First-principles data

[r2SCAN with HSE06 band edges] PtTe deposited on ZnO(10-10) (remark: this method failed its lab check): barrier height ΦBn = 0.66 eV, barrier height ΦBp = 1.84 eV
[r2SCAN with HSE06 band edges] HfSi deposited on Si(100), with Sc segregated at the interface (remark: this method failed its lab check): barrier height ΦBn = 0.36 eV, barrier height ΦBp = 0.76 eV
[r2SCAN+rVV10] Ag(111) on TiSi2(010) (C54 structure): work of separation = 2.11 J m⁻², adhesion energy Wad (capped at twice the metal's surface energy) = 2.11 J m⁻², wetting angle = 45 degrees, interface spacing = 1.78 Å
[r2SCAN+rVV10 with HSE06 band edges] P4/mbm YB4(100) on top of P-6m2 InSe(0001) (remark: this method failed a lab check: a barrier's change between two metals on one substrate): barrier height ΦBn = 0.80 eV, barrier height ΦBp = 0.30 eV